Crystal & Space group & Theory & Remark & Mixing enthalpy with respect to I$\bar{4}$m2 Zr$_{4}$CN and I$\bar{4}$m2 Hf$_{4}$CN [meV/atom] \\
\hline
Zr$_{5}$Hf$_{3}$C$_{2}$N$_{2}$ & #5 & vdW-DF-cx & doubtful: it includes the strain energy of another functional's geometry & -1.817 \\